hexagonal PbHCl in #194, (11-20) facet, slab thickness = 3.9 Å by r2SCAN -> E_vac − E_CBM 3.52 eV
CuPt-ordered GaP0.5As0.5, (11-20) facet, slab thickness = 8.0 Å by HSE06@PBE -> E_vac − E_CBM 3.71 eV
trigonal ordered In0.5Ga0.5S0.5Se0.5 in #156, atomically thin sheet, 3L by PBE+D3(BJ) (remark: doubtful) -> E_vac − E_CBM 4.75 eV
Hg2SSe in P3m1, (11-20) surface, 8.5 Å film by r2SCAN -> E_vac − E_CBM 4.59 eV